compound; case; theory; remark; result
amorphous Al2O3 with 7.2 OH per nm²; "reaction [C4H4N]* + MoO2Cl2 → Cl* + [C4H4N]MoO2Cl at a full inhibitor layer of pyrrole (bound by pyrrole + OH* → C4H4N* + H2O; 2.7 per nm²), 1.11 nm² cell, gas at 10 Pa"; transition-state theory on optB88-vdW//r2SCAN+rVV10; "not checked against measurements; one patch of a glass that a learned potential made; the slab has a lower form; with estimated vibrations"; log10[k(400 °C)/s⁻¹] for the adsorbed precursor state reacting 1.9
gas-phase ligand exchange between SiBr4 and Zn(C2H5)2 to form SiBr3CH2CH3 and Zn(C2H5)Br; -; PW6B95-D3(BJ)//ωB97X-D3(BJ); not checked against measurements; activation enthalpy at 298 K relative to the separated reactants on the singlet surface 69.5 kJ/mol
hexagonal BN; interstitial manganese (Mn(i)); HSE; "a lower state may be missing; this method missed its lab check on levels"; "ZPL of the conduction-band-to-defect transition (initial charge state +2) 3.58 eV; relaxation energy for electron capture in charge state +2 0.42 eV; average phonon energy ⟨ħω⟩ for electron trapping at a defect of charge +2 117 meV; lower bound on the Huang–Rhys factor S for electron capture in charge state +2 3.6; configuration-coordinate crossing-point barrier for electron capture by the +2 charge state 5.86 eV; vertical emission energy for radiative electron capture by the +2 state 3.15 eV"
OH-terminated amorphous InGaZnO4 (6.9 OH nm⁻²); "F atom (bonded to Mo, and to In of the surface; one of 2 alike) of intact adsorbed MoF6, θ = 0.86 nm⁻²"; r2SCAN ΔSCF on r2SCAN+rVV10 geometries; "its lab check passed, but had no case like this; one small patch, and a learned potential made the glass; the surface is metastable, as it has a lower form; at best metastable, as a reacted form is lower; a bond of the surface opens"; F 1s XPS peak position on a binding-energy scale zeroed at the adsorbate-free surface's vacuum level and calibrated with one measured line 689.41 eV